DFT results

In the lab, SiC (phase not stated) shows a longitudinal speed of sound of 12000 m/s (ceramic, sintered) and a transverse speed of sound of 7.5 km/s (ceramic, 298 K, hot-pressed). In the lab, SiC (α, P63mc) shows a Vickers hardness of 24 GPa (298 K, approximate value, micro Vickers indentation). In the lab, SiC (α, wurtzite, P63mc) shows a Poisson's ratio of 0.16. Within PBE, wurtzite silicon carbide is found to have a C33 of 533.3 GPa, a C44 of 151.6 GPa, a polycrystalline Poisson's ratio ν (Hill average) of 0.164, a calculated Vickers hardness (empirical relation) of 27.94 GPa, a longitudinal wave speed c_L in a polycrystal of 12.05 km s⁻¹ and a speed of sound (shear waves, polycrystal) of 7.639 km s⁻¹.

GaInO3 [C2/m] (at 2 GPa) was studied in PBEsol, where its first-shell In bond distance (max.) equals 2.366 Å and its relative volume variation equals -1.310 %.

HfSnGeSiSe8 [P2] was studied in PBEsol, where its mean atomic volume equals 23.0 A^3/atom.

ScCu2GaO4 [P-3m1] (+3% biaxial strain in the (0001) plane) was studied in PBE, where its mean atomic volume equals 12.8 A^3/atom.

Within PBE, CoNiSi4 [P4/mmm, no. 123] (remark: without LO-TO splitting) is found to have a highest-frequency Γ mode without LO–TO splitting of 410 cm⁻¹.

Within PBE, a nanosheet of ordered SnS0.5Se0.5 (on the lattice of Ge2SSe) is found to have an ionization energy of 4.21 eV.

In5Ga2SbAs6 [R3m, no. 160] was studied in r2SCAN (remark: doubtful: it includes the strain energy of another functional's geometry), where its ΔH_f equals -0.34 eV atom⁻¹.

ScTaSe2Te2 [P3m1, no. 156] was studied in PBE+D3(BJ), where its mean atomic volume equals 24.9 A^3/atom.

Within PBEsol, ilmenite-type manganese metastannate [R-3, no. 148] (-2.25% biaxial strain in the (0001) plane) is found to have a magnetic moment per atom of 0.00 μ_B/atom.

titanite-type MnSi2O5 (spins alternating (001) planes) was studied in PBEsol, where its maximum local spin moment equals 3.993 μB and its energy relative to the FM-initialized state equals -13.66 meV per Mn atom.

Ba2Ti2N3F3 [P-4m2] was studied in PET-MAD-S 1.6+D3(BJ) (machine-learned potential), where its mean atomic volume equals 13.6 A^3/atom.

Experimentally, MgSiO3 (enstatite (orthorhombic), Pbca) has a density of 3.18 g/cm³ (293 K). HT-clinoenstatite magnesium metasilicate was studied in LDA, where its D_calc equals 3.183 g/cm³, its avg. NN distance r_NN equals 1.689 Å, its cell parameter a equals 9.985 Å, its unit-cell edge length b equals 8.619 Å, its unit cell dimension c equals 5.266 Å and its conventional unit-cell parameter β equals 112.4 degrees.